formula & case & theory & remark & scatter (1σ) of the initial-state O 1s binding-energy shift among 24 sites, each averaged over the O within 4 Å of the defect, relative to the same atoms without it [eV] \\
\hline
amorphous In-Ga-Zn-O (In:Ga:Zn = 2:3:1) & O vacancy holding one H (charge +1) & r2SCAN & not checked against measurements; a learned potential made the glass; with the core hole its sign may differ; some sites include a lasting rearrangement of the glass & 0.13 \\